[PBEsol] CsBr (cesium bromide) (Fm3̄m), same cell size and shape as CsCl: static relative permittivity = 4.8 [experiment: unstrained CsBr (Pm-3m): static permittivity 6.67]
[PBEsol] SrMgSe2 (R-3m), -0.75% biaxial strain in the (0001) plane: static relative permittivity = 13.8